First-principles data

Sn substituting for Al at the coincidence interface of Al-terminated θ-CuAl2(001) with TiN(001), one solute atom per 0.72 nm², matched at 1:4 surface cells, rotated by 0°, TiN strained by 0.3% and 0.3% | DFT-r2SCAN (remark: this method missed its lab check; an idealized interface, with no sites tried inside the TiN) | change in Griffith work of interfacial separation per solute atom (Rice-Wang, negative if embrittling), solute on the CuAl2 fracture surface -1.01 eV | shift in the work of separation per unit interface area due to segregation, for cleavage leaving the solute on CuAl2 -0.22 J/m^2
Br solute atom at the [1-10]-axis Σ3 symmetric tilt CSL boundary on the (112) plane of bcc Mo, one solute atom per 0.73 nm² | DFT-r2SCAN (remark: only its sign was checked against measurements) | free-surface minus interface segregation energy per solute atom (Rice-Wang, negative = embrittling), with the solute at its as-cleaved surface site -5.05 eV | change in work of separation per area, solute retained at the site exposed by cleavage -1.11 J/m^2